First-principles data

## Lu5In (P4/mmm), on the lattice of Y5In
vdW-DF2 results
N(E) within ~0.2 eV of E<sub>F</sub>: 1.391 states/eV per atom

## trigonal SrInBi (P3m1)
MVS results
calculated E<sub>g</sub>^dir: 0.648 eV